compound  symmetry  case  theory  remark  result
Cu native-oxide surrogate, Cu₂O(100) with 5.6 bridging OH per square nanometer  -  reaction MoO2Br2 → MoO2Br* + Br* (with one of the surface's OH pulled off it and onto the Mo), 1.43 nm² periodic slab, gas held at 10 Pa  transition-state theory on HSE06-D3(BJ)//r²SCAN+rVV10  r2SCAN+rVV10 missed its lab check on sticking probabilities  base-10 logarithm of the reverse rate coefficient in s⁻¹ at 250 °C 0.8
reaction Al(CH3CH(CH2)CH3)2(Cp)* → Al(CH3CH(CH2)CH3)2* + (Cp)* on Al-terminated θ-CuAl2(001)  -  -  harmonic transition-state theory on rev-vdW-DF2  this method missed its lab check on barriers; an earlier saddle may be higher; no saddle was found on the path  base-10 logarithm of the forward reaction rate constant in s⁻¹ at 200 °C 12.6; base-10 logarithm of the forward reaction rate constant in s⁻¹ at 300 °C 12.8; base-10 logarithm of the forward reaction rate constant in s⁻¹ at 400 °C 12.9; log10 of the site-normalized backward rate constant in s⁻¹ at unit coverages, 300 °C 8.3; reactive sticking coefficient at 300 °C (log10) 0.0
α-alumina  -  Cl–vacancy complex (Cl_{O}–v_{Al}), charge -1, spin 1/2, about C1 symmetry, nucleus: Al with 6 O at 1.82 to 1.99 Å, 1.93 Å from the atom with the most spin  hybrid DFT (HSE06)  the isotropic part lacks core polarization  isotropic ²⁷Al HFCC -22.3 MHz; ²⁷Al dipolar hyperfine coupling b (A∥ = a_iso + 2b) 1.07 MHz
Ir (iridium)  Fm3̄m, No. 225  C interstitial defect, in equilibrium with CH₄ and H₂ at 1 bar each, compound phases excluded  RPBE on rescaled r²SCAN geometries  the same calculation in r2SCAN missed its lab check on heats of solution  common logarithm of the equilibrium C-to-host atom ratio in solid solution at 100 °C -42.5; common logarithm of the equilibrium C-to-host atom ratio in solid solution at 400 °C -21.3; common logarithm of the equilibrium C-to-host atom ratio in solid solution at 800 °C -11.2
the aqueous oxidation of the Si-Ge bond of SiH(OH)2-GeH3 (a cluster model of SiGe) by H2O2  -  3 further explicit waters, etchant at 1 mol/L, multistep oxidation  ωB97M-V/C-PCM//B3LYP-D4  this method missed its lab check; ωB97M-V's barriers for Ge and SiGe are far above those from measured etch rates  Δ‡G at 25 °C (greatest increase from the reactants or any preceding local minimum) 89.3 kJ mol⁻¹; base-10 logarithm of the per-bond Eyring rate in s⁻¹ at 25 °C and an etchant concentration of 1 mol L⁻¹ -2.9
amorphous In-Ga-Zn-O (In:Ga:Zn = 4:2:3)  -  In atom (bonded to 5 O; 3.75 Å from the defect) at an O vacancy (charge +2; the missing O was bonded to 1 In, 1 Ga and 2 Zn; nearest metals Zn at 2.3 Å, Zn at 2.3 Å, Ga at 2.9 Å, Ga at 3.2 Å and In at 3.7 Å)  DFT (r2SCAN)  not checked against measurements; a learned potential made the glass; includes a lasting rearrangement of the glass; without the cell's charged background, about 0.2 eV higher per unit of positive charge; with the core hole its sign may differ  In 1s binding energy shift without final-state effects, relative to the In average in the defect-free film 0.71 eV; defect-induced initial-state shift in the In 1s binding energy of the same atom 0.08 eV
amorphous phase of Al₂SiO₅  -  one Ar atom, guest in the most stable position of one cell, its centre 2.48 Å from the nearest atom of the empty glass, nearest guest–host pair Ar–O at 2.80 Å  r²SCAN+rVV10  not checked against measurements; a learned potential made the glass; bonds of the glass change; counted from a lower form of the glass  solution energy (relative to the free gas, negative if bound) 0.59 eV; zero-point correction to the dissolution energy 0.03 eV
*CHCHCHCCHC + *O → *CCHCHCCHC + *OH on Rh(111)  -  -  harmonic transition-state theory on RPBE//rev-vdW-DF2  -  log10 of the forward rate constant in s⁻¹ at 200 °C, per site at unit coverages -0.2; log10 of the forward rate constant in s⁻¹ at 300 °C, per site at unit coverages 2.2; log10 of the forward rate constant in s⁻¹ at 400 °C, per site at unit coverages 3.9; log10 of the site-normalized backward rate constant in s⁻¹ at unit coverages, 300 °C 2.3
amorphous In-Ga-Zn oxide (In:Ga:Zn = 1:3:6)  -  O atom (bonded to 4 Zn; 3.67 Å from the defect) at an O vacancy holding one H (charge +1; as H on metal; the missing O was bonded to 1 Ga and 3 Zn; nearest metals Zn at 1.8 Å, Zn at 1.9 Å, Zn at 2.3 Å, Ga at 2.8 Å and Zn at 3.3 Å)  LAK on r²SCAN geometries  such values missed their lab check; a learned potential made the glass  ¹⁷O quadrupolar coupling constant C_Q 2.49 MHz
4H-SiC  P63mc  Al migration by the interstitial mechanism, path: the lowest for long-range travel within one plane, charge +1  DFT (r2SCAN)  a rival form or path lies close; not checked against measurements  ΔVm (> 0 if the migration barrier rises under compression) 0.9 Å3; slope of migration energy vs. tensile biaxial strain in the (001) plane -154 meV/%; minimum strain derivative of the migration barrier over orientations, uniaxial stress along [100] (tensile strain positive) -158 meV/%; max. dE_m/dε over orientations (uniaxial stress ∥ [100], tensile ε > 0) 69 meV/%
RuSi  Pm-3m  S trapped at a vacancy of Ru, S next to 6 Si and 2 Ru, including the vacancy's formation, S taken from H2S with release of H2, removed Ru referred to the pure element  DFT (r2SCAN)  not checked against measurements  heat of solution without zero-point correction 5.38 eV; ZPE-corrected solution energy 5.29 eV
pristine Ru(0001)  -  reaction RuO4 → RuO3* + O* at a full inhibitor layer of 3-hexyne (bound by hexyne → C6H9* + ½ H2; 3.2 per nm²), A = 1.57 nm² per cell  r²SCAN+rVV10  not checked against measurements; from a constrained structure, not a true saddle; the top may be a constrained point on the way into the layer  apparent barrier (transition state vs. separated reactants) -1.00 eV; ETS(inhibited) − ETS(uninhibited), each at its best site 4.26 eV